Task: estimate the DD-r2SCAN result for the point defect C<sub>O</sub> in hexagonal lanthanum sesquioxide (net spin 2 μB at charge +2 and 1 μB at charge +1) (remark: one charge is never the lowest (negative U); such values missed their lab check).
Answer: PL FWHM (0 K, electron capture, initial charge +2) 0.46 eV

Q: What does HSE give for In on Si's site next to interstitial C in diamond cubic Si (space group Fd-3m) (net spin 1 μB at charge 0 and 0 μB at charge -1) (remark: such values missed their lab check)?
A: The PL FWHM (0 K, electron capture, initial charge 0) is 0.13 eV and the 0 K emission peak width (FWHM) for capture of a VBM hole by the -1 charge state is 0.13 eV.

Task: estimate the r²SCAN result for Ge on Si's site next to Mg on Si's site in 4H-SiC (space group P63mc) (on the hexagonal site of Si and the quasi-cubic site of Si, net spin 1 μB at charge -1 and 0 μB at charge -2) (remark: the pair isn't bound at some charges; such values missed their lab check).
Answer: PL FWHM (0 K, electron capture, initial charge -1) 0.39 eV and 0 K emission peak width (FWHM) for capture of a VBM hole by the -2 charge state 0.27 eV

Q: What does r²SCAN give for Re on Al's site in alpha-Al2O3 (space group R-3c) (net spin 1 μB at charge +3 and 2 μB at charge +2) (remark: such values missed their lab check)?
A: The PL FWHM (0 K, electron capture, initial charge +3) is 0.71 eV.